First-principles data

## Al3 Au1 Y3 (C2/m, #12)
r²SCAN results
Y-4d N(EF) per eV per Y atom: 0.94
Au-5d N(EF) per eV per Au atom: 0.10
Al-3p N(EF) per eV per Al atom: 0.36

## Al1 Ge2 V8 (C2/m, #12)
r²SCAN results
V-3d N(EF) per eV per V atom: 0.68
Al-3p N(EF) per eV per Al atom: 0.073
Ge-4s N(EF) per eV per Ge atom: 0.007
Ge-4p N(EF) per eV per Ge atom: 0.056

## Cu2AuGa (Pmmn)
r²SCAN results
Cu-3d N(EF) per eV per Cu atom: 0.11
Au-5d N(EF) per eV per Au atom: 0.10
Ga-4s N(EF) per eV per Ga atom: 0.11
Ga-4p N(EF) per eV per Ga atom: 0.44

## Rh2 Sn2 Zn3 (P6₃/mmc, #194)
r²SCAN results
Rh-4d N(EF) per eV per Rh atom: 0.49
Zn-3d N(EF) per eV per Zn atom: 0.011
Sn-5s N(EF) per eV per Sn atom: 0.074
Sn-5p N(EF) per eV per Sn atom: 0.52

## Au1 Ba1 Ga1 In2 (I4mm, #107)
r²SCAN results
Ba-5d N(EF) per eV per Ba atom: 0.43
Au-5d N(EF) per eV per Au atom: 0.078
In-5s N(EF) per eV per In atom: 0.076
In-5p N(EF) per eV per In atom: 0.35
Ga-4s N(EF) per eV per Ga atom: 0.029
Ga-4p N(EF) per eV per Ga atom: 0.32

## Ag4 Mg3 Zr1 (P4/mmm, #123)
r²SCAN results
Zr-4d N(EF) per eV per Zr atom: 1.15
Ag-4d N(EF) per eV per Ag atom: 0.042

## In2 Ir1 Pt2 Sn1 Y3 (Amm2, #38)
r²SCAN results
Sn-5p N(EF) per eV per Sn atom: 0.53

## Al5 Cu1 W2 (P4/mmm, #123)
r²SCAN results
W-5d N(EF) per eV per W atom: 0.22
Cu-3d N(EF) per eV per Cu atom: 0.044
Al-3p N(EF) per eV per Al atom: 0.039